BEEF-vdW gives AgIn5 (space group P-62m) a ΔHf of 0.04 eV/atom.

HSE06 predicts that VIr (space group I41/amd) (on the lattice of TaIr) has a density of states N(E) averaged over approximately EF ± 0.2 eV of 0.576 states/eV per atom and an average vF of 3.832 10⁵ m/s.

PET-MAD-S 1.6 (machine-learned potential) gives Sc5AgSe8 (space group F-43m) a B0 of 62 GPa.

r²SCAN predicts that PoTeSe4 (space group C2) (remark: doubtful: it includes the strain energy of another functional's geometry) has a mixing enthalpy with respect to C2 TeSe2 and C2 PoSe2 of 6.871 meV/atom.

r²SCAN gives InBi (space group P4/nmm) (+2.25% shear strain between [100] and [001]) (remark: doubtful: it relaxed to a cell whose proportions differ from the given one's by over 8%; without LO-TO splitting) a highest optical phonon frequency at Γ of 137 1/cm.

optB86b-vdW predicts that Al4BSb5 (space group R3m) (remark: doubtful: it includes the strain energy of another functional's geometry) has a ΔHf of 0.06 eV/atom.

LDA gives CdPbSSe (space group P-6m2) (on the lattice of MgPbSSe) (remark: without LO-TO splitting) a highest optical phonon frequency at Γ of 250 1/cm.

HSE06 gives MgZrZn (space group P4/nmm) (+1.2% biaxial strain in the (001) plane) a lowest zone-center optical phonon frequency (negative if imaginary) of 84.38 1/cm.

r²SCAN predicts that YSc2Ga3N6 (space group P-3m1) has a volume of 10.9 A^3/atom.

r²SCAN gives InMnGaF6 (space group P312) (-1.5% biaxial strain in the (0001) plane) a largest local magnetic moment (spin contribution) of 4.423 μB, a strain energy of 2.071 meV/atom and a mean in-plane stress σ∥ (positive = tensile) of -1.337 GPa.

evGW@r2SCAN predicts that monoclinic HfO2 (space group P21/c) (+3.38% shear strain between [001] and [010]) has a calculated energy band gap of 6.45 eV. As measured, unstrained HfO2 (monoclinic, P21/c) has a band gap of 5.8 eV.

r²SCAN predicts that ZnBr3 (space group C2) has a ΔHf of -0.91 eV/atom.